With r²SCAN, we obtain for one Ir atom dissolved in the fluorosilicate dielectric (SiOF) with 7% F (q = +3, midgap Fermi level, mean over the most stable site in each supercell) (remark: not checked against measurements; the glass is a bond-switching model) a solution energy (against bulk Ir) of 12.23 eV and a solution energy (against a free Ir atom) of 5.13 eV.
Calculations on the point defect Pt_i in hafnium nitride [Fm-3m] with PBEsol on r2SCAN geometries (remark: not checked against measurements; it pushes an atom of N off its site) yield a solution energy (against bulk Pt) of 9.04 eV.
Calculations on the point defect In_W in tungsten disilicide [I4/mmm] (rich limits from the elemental reference phases or the onset of spontaneous vacancy formation, neglecting secondary compound phases) with RPBE on r2SCAN geometries (remark: not checked against measurements; may not be converged with the cell's size) yield a solution energy (W-rich, In from bulk In) of 5.22 eV and a solution energy (Si-rich, In from bulk In) of 4.31 eV.
Calculations on an In atom inserted into amorphous Ru50Ta50 (initially placed in the largest voids and relaxed, averaged over sites) with r²SCAN (remark: not checked against measurements; a learned potential made the glass) yield a solution energy (against bulk In) of 0.93 eV.
Calculations on the point defect Na_Ti in titanium trialuminide [I4/mmm] (rich limits from the elemental reference phases or the onset of spontaneous vacancy formation, neglecting secondary compound phases) with optB86b-vdW on r2SCAN geometries (remark: not checked against measurements) yield a solution energy (Ti-rich, Na from bulk Na) of 2.75 eV and a solution energy (Al-rich, Na from bulk Na) of 1.14 eV.
Calculations on one HCl molecule in densified amorphous SiO2 (at one cell's lowest site, centred 2.9 Å from the nearest atom of the undisturbed glass, closest contact H to O 2.03 Å) with rev-vdW-DF2 on r2SCAN+rVV10 geometries (remark: not checked against measurements; the glass is a bond-switching model; for the intact gas, which may also react with the glass) yield a solution energy (from the free gas, negative if bound) of -0.34 eV.
Calculations on an Pb atom inserted into amorphous Si3N4 (q = +1, midgap Fermi level, mean over the most stable site in each supercell) with HSE06 on r2SCAN geometries (remark: not checked against measurements; a learned potential made the glass; charge or spin leaves the guest in some cells; the guest binds to a flaw of the glass in some cells) yield a solution energy (against a free Pb atom) of -0.09 eV.
Calculations on an extra Ru atom in amorphous Zn2SiO4 (charge +3, Fermi level at mid-gap, mean over cells' lowest sites) with DD-PBE0 on r2SCAN geometries (remark: not checked against measurements; a learned potential made the glass) yield a solution energy (against a free Ru atom) of -4.29 eV.
With optB86b-vdW on r2SCAN geometries, we obtain for the point defect Si_N in zirconium nitride [Fm-3m] (remark: not checked against measurements) a solution energy (against bulk Si and N2) of 5.78 eV.
Calculations on Au on N's site in Ta2N [P-31m] (the lowest of the inequivalent sites) with r²SCAN (remark: not checked against measurements) yield a solution energy (against bulk Au and N2) of 8.87 eV.
With RPBE on r2SCAN geometries, we obtain for Ag on Ti's site in TiB2 [P6/mmm] (rich limits set by the pure elements or spontaneous vacancies, ignoring other compounds) (remark: not checked against measurements; may not be converged with the cell's size) a solution energy (Ti-rich, Ag from bulk Ag) of 6.59 eV and a solution energy (B-rich, Ag from bulk Ag) of 3.49 eV.
With r²SCAN, we obtain for oxygen trapped by the aluminum vacancy in cobalt aluminide [Pm-3m] (O with 1 Co and 4 Al neighbors, one Co having left its site to become an antisite on the Al sublattice, including vacancy formation, O and Al chemical potentials from gaseous O2 and pure Al) (remark: not checked against measurements; run without spin, though r2SCAN would give the crystal moments; run without spin, though it lies lower with spin) a solution energy (without zero-point energy) of 1.48 eV and a solution energy (with zero-point energy) of 1.50 eV.
With r2SCAN+rVV10, we obtain for one CH4 molecule in amorphous Si-O-C network in which 9% of the atoms are C and none are H (model stoichiometry Si42C10O64) (lowest-energy solute site in one amorphous cell, centred 3.35 Å from the nearest atom of the solute-free host, minimum solute–host separation r(H–O) = 3.01 Å) (remark: not checked against measurements; the glass is a bond-switching model) a solution energy (from the free gas, negative if bound) of -0.34 eV and a zero-point correction to the solution energy of 0.03 eV.
Calculations on one La atom dissolved in the fluorosilicate dielectric (SiOF) with 7% F (q = +1, midgap Fermi level, mean over the most stable site in each supercell) with PBEsol on r2SCAN geometries (remark: not checked against measurements; the glass is a bond-switching model) yield a solution energy (against bulk La) of -1.28 eV and a solution energy (against a free La atom) of -6.02 eV.
With PBE0-D3(BJ) on r2SCAN+rVV10 geometries, we obtain for one H2O molecule in amorphous HfAl2O5 (at one cell's lowest site, centred 2.26 Å from the nearest atom of the undisturbed glass, closest contact H to O 1.36 Å) (remark: not checked against measurements; a learned potential made the glass; for the intact gas, which may also react with the glass) a solution energy (from the free gas, negative if bound) of -0.48 eV.
Calculations on an Sr atom inserted into amorphous Si3N4 (for q = 0, averaged over cells with only the lowest-energy site of each counted) with r²SCAN (remark: not checked against measurements; a learned potential made the glass; the guest binds to a flaw of the glass in some cells) yield a solution energy (against bulk Sr) of -1.81 eV and a solution energy (against a free Sr atom) of -3.64 eV.
Calculations on an extra Au atom in amorphous Ti42Si8N50 (relaxed from the largest voids, mean over sites) with r²SCAN (remark: not checked against measurements; a learned potential made the glass; the glass settled further at some sites) yield a solution energy (against bulk Au) of 0.48 eV.
Calculations on one He atom in ZrSiO4 glass (lowest-energy solute site in one amorphous cell, centred 2.86 Å from the nearest atom of the solute-free host, minimum solute–host separation r(He–O) = 2.87 Å) with rev-vdW-DF2 on r2SCAN+rVV10 geometries (remark: not checked against measurements; a learned potential made the glass) yield a solution energy (from the free gas, negative if bound) of -0.04 eV.
Calculations on the point defect Cl_i in platinum dialuminide [Fm-3m] (lowest-energy site, Cl referenced to HCl with H2 as by-product) with RPBE on rescaled r2SCAN geometries (remark: not checked against measurements; a lower, broken-up form of the interstitial isn't counted) yield a solution energy (without zero-point energy) of 3.43 eV and a solution energy (with zero-point energy from r2SCAN) of 3.42 eV.
Calculations on one HCl molecule in organosilicate glass (SiCOH) with CH2 as a quarter of its bridges (modelled as Si32C16O48H32) (at one cell's lowest site, centred 3.13 Å from the nearest atom of the undisturbed glass, closest contact H to O 1.82 Å) with PBE0-D3(BJ) on r2SCAN+rVV10 geometries (remark: not checked against measurements; the glass is a bond-switching model) yield a solution energy (from the free gas, negative if bound) of -0.50 eV.
With HSE06 on r2SCAN geometries, we obtain for an Ir atom inserted into amorphous HfO2 (for q = 0, averaged over cells with only the lowest-energy site of each counted) (remark: not checked against measurements; a learned potential made the glass; the glass settled further in some cells) a solution energy (against a free Ir atom) of -2.86 eV.
With PBEsol on r2SCAN geometries, we obtain for an Mo atom inserted into amorphous La2O3 (q = +5, midgap Fermi level, mean over the most stable site in each supercell) (remark: not checked against measurements; a learned potential made the glass; the glass settled further in some cells; this method may prefer other sites) a solution energy (against bulk Mo) of 0.29 eV and a solution energy (against a free Mo atom) of -6.83 eV.
Calculations on Pd on Al's site in NiAl [Pm-3m] (rich limits set by the pure elements or spontaneous vacancies, ignoring other compounds) with RPBE on r2SCAN geometries (remark: not checked against measurements) yield a solution energy (Ni-rich, Pd from bulk Pd) of -0.43 eV and a solution energy (Al-rich, Pd from bulk Pd) of 0.61 eV.
With optB86b-vdW on r2SCAN geometries, we obtain for Cu on C's site in NbC [Fm-3m] (rich limits set by the pure elements or spontaneous vacancies, ignoring other compounds) (remark: not checked against measurements) a solution energy (Nb-rich, Cu from bulk Cu) of 2.33 eV and a solution energy (C-rich, Cu from bulk Cu) of 2.46 eV.